{"compound": "Ni at the Σ17 (530)[001] symmetric tilt boundary in bcc Mo", "system": "one solute atom per 0.87 nm²", "method": "PBEsol", "remark": "the same calculation in r2SCAN missed its lab check", "segregation energy at the most stable site, relative to a substitutional site in bulk Mo (negative = favorable segregation) [eV]": -1.16}